Simulation summary

transition-state theory on rev-vdW-DF2//r2SCAN+rVV10 run on clean W(110), reaction Hf(NMe2)4 → C8H23HfN4* + H* (by C-H scission; Hf(NMe2)4 = tetrakis(dimethylamido)hafnium) at a full inhibitor layer of aniline (bound by aniline → C6H6N* + ½ H2; 2.7 per nm²), 1.48 nm² periodic slab, gas held at 10 Pa (remark: not checked against measurements; an unconfirmed saddle; the inhibitors move aside, over an unknown barrier; with estimated vibrations) finished: base-10 logarithm of the unimolecular rate constant from the adsorbed state in s⁻¹ at 250 °C = -0.7